{"formula": "Ti2NO", "sg": "R-3m, no. 166", "case": "cell parameters taken from Zr2NO", "xc": "GGA-PBEsol", "⟨d_NN⟩ [Å]": 2.223, "⟨d⟩ from the Ti site to its 6 NNs [Å]": 2.286}
{"formula": "Sc2AlN3", "sg": "Imm2, no. 44", "case": "cell parameters taken from In2AlN3", "xc": "GGA-PBEsol", "⟨d_NN⟩ [Å]": 2.007, "⟨d⟩ from the Sc site to its 4 NNs [Å]": 2.120}
{"formula": "PbSi2C3", "sg": "Imm2, no. 44", "case": "+2.4% strain along [010], no Poisson relaxation", "xc": "GGA-PBE", "⟨d_NN⟩ [Å]": 1.972, "shortest C nearest-neighbour distance [Å]": 1.910, "longest C–neighbour distance in the first coordination sphere [Å]": 1.951}
{"formula": "MnSeTe", "sg": "P21/c, no. 14", "case": "+2.4% strain along [001], no Poisson relaxation", "xc": "GGA-PBEsol", "⟨d_NN⟩ [Å]": 2.479, "shortest Te nearest-neighbour distance [Å]": 2.531, "longest Te–neighbour distance in the first coordination sphere [Å]": 2.871}
{"formula": "SnO2", "case": "sheet, +2% uniaxial strain in its plane, at right angles to a shortest lattice vector, other dimensions held", "xc": "GGA-PBEsol", "⟨d_NN⟩ [Å]": 2.097, "thickness d from the bottommost to the topmost atom [Å]": 1.978, "shortest Sn nearest-neighbour distance [Å]": 2.097, "longest Sn–neighbour distance in the first coordination sphere [Å]": 2.121}
{"formula": "CdGaGeH", "sg": "P3m1, no. 156", "xc": "GGA-PBE", "remark": "doubtful", "⟨d_NN⟩ [Å]": 2.108}
{"formula": "WMoRu5Ir", "sg": "Amm2, no. 38", "case": "sheared by +1.2% between the [100] and [001] axes", "xc": "r²SCAN", "⟨d_NN⟩ [Å]": 2.669, "shortest W nearest-neighbour distance [Å]": 2.676, "longest W–neighbour distance in the first coordination sphere [Å]": 2.764}
{"formula": "V2N", "sg": "P-31m, no. 162", "case": "cell parameters taken from Nb2N", "xc": "GGA-PBEsol", "⟨d_NN⟩ [Å]": 2.121, "⟨d⟩ from the V site to its 3 NNs [Å]": 2.130}
{"formula": "NiCoSi4", "sg": "R-3m, no. 166", "case": "cell parameters taken from RuCoSi4", "xc": "GGA-PBE", "⟨d_NN⟩ [Å]": 2.378, "⟨d⟩ from the Ni site to its 8 NNs [Å]": 2.431}
{"formula": "BaSrTi2O6", "sg": "Fm-3m, no. 225", "case": "+1.5% (001) biaxial strain, out-of-plane dimension fixed", "xc": "r²SCAN", "⟨d_NN⟩ [Å]": 2.159, "shortest Ba nearest-neighbour distance [Å]": 2.819, "longest Ba–neighbour distance in the first coordination sphere [Å]": 2.840}
{"formula": "InGa2P3", "sg": "P3m1", "case": "-3% uniaxial strain along [0001], other dimensions held", "xc": "GGA-PBEsol", "⟨d_NN⟩ [Å]": 2.350, "shortest In nearest-neighbour distance [Å]": 2.459, "longest In–neighbour distance in the first coordination sphere [Å]": 2.494}
{"formula": "α-NaOH", "case": "sheared by +1.8% between the [100] and [010] axes", "xc": "GGA-PBE", "⟨d_NN⟩ [Å]": 1.426, "shortest O nearest-neighbour distance [Å]": 0.973, "longest O–neighbour distance in the first coordination sphere [Å]": 0.973}